Calculated properties

At the SevenNet-0 (machine-learned potential) level, Au₃KS₂ [P3̄m1, No. 164] shows an elastic stiffness c44 of 3.85 GPa, a Poisson's ratio (Voigt–Reuss–Hill average) of 0.411, a longitudinal wave velocity of the polycrystalline aggregate of 1.449 km/s, a polycrystalline transverse sound velocity of 0.564 km/s and a Debye temperature Θ_D from the average sound velocity of 61.48 K.